formula & symmetry & theory & long-wavelength refractive index & ε$_{inf}$ & index of refraction at 589 nm & static electronic birefringence & refractive-index anisotropy at 589 nm & constringence \\
\hline
ordered Rb$_{0.8}$Na$_{0.2}$I & #166 & r2SCAN shifted to the HSE06 gap with spin–orbit coupling & 1.73 & 2.99 & 1.77 & 0.004 & 0.005 & 26 \\